First-principles data

We ran r2SCAN on AgBS2O8 (space group P4/ncc) and found that its electron Frohlich coupling is 5.21, its electron polaron binding is 187 meV, its electron polaron mass is 3.0 m_e and its mean longitudinal polar phonon is 33 meV.
We ran r2SCAN on Sr5Ga6O14 (space group P21/c) (temperature: 600 K) and found that its lattice thermal conductivity is 1.1 W/(m K), its isotopically pure lattice thermal conductivity is 1.1 W/(m K), its lattice thermal conductivity in 100 nm grains is 1.0 W/(m K), its lattice thermal diffusivity is 0.41 mm²/s, its isochoric heat capacity is 2.66 MJ/(m³ K) and its heat capacity weighted anharmonic linewidth percent of frequency is 7.1.
When In4GeS4 (space group Pa-3) (temperature: 600 K) is calculated with r2SCAN, the cubic forces at classical thermal displacements percent of harmonic is 27, the four phonon percent of heat carrying phonons scattering is 11 and the tunnelling percent of conductivity is 11.
When BaNiTeO6 (space group P312) is calculated with r²SCAN+U, the percent change of axes for 1 percent of volume (a) is 0.24 and the percent change of axes for 1 percent of volume (c) is 0.53.
When MgTaMoO6 (space group P42nm) (temperature: 300 K) is calculated with r²SCAN+U, the frequency below which heat is carried (50%) is 77 cm-1 and the frequency below which heat is carried (90%) is 250 cm-1.
When P2TeSe6 (space group R3) is calculated with r²SCAN and r²SCAN+rVV10, the largest Pockels coefficient is 6.09 pm/V, the largest n3r is 162 pm/V and the largest n3r over the permittivity along the field is 13.7 pm/V.
When ThCu2Si2 (space group I4/mmm) is calculated with r²SCAN + SOC (remark: The undoped crystal's own electrons and holes change the coefficient by 10 μV/K or more up to 10²¹ per cm³ at 300 K, up to 10²¹ at 600 K and up to 10²¹ at 900 K, and the second set's often at heavier doping and lower temperature too. Those values, of which some even have their sign reversed, hang on the overlap, and on giving electrons and holes the same relaxation time. r2SCAN can close a real gap), the undoped Seebeck coefficient (300 K) is 3 μV/K, the undoped Seebeck coefficient (600 K) is 2 μV/K and the undoped Seebeck coefficient (900 K) is -3 μV/K.
When SrLaCrO4 (space group I4mm) is calculated with r²SCAN+U, the vibrational free energy (50 K) is 57 meV/atom, the vibrational free energy (100 K) is 55 meV/atom, the vibrational free energy (200 K) is 45 meV/atom, the vibrational free energy (298 K) is 26 meV/atom, the vibrational free energy (600 K) is -71 meV/atom and the vibrational free energy (1000 K) is -255 meV/atom.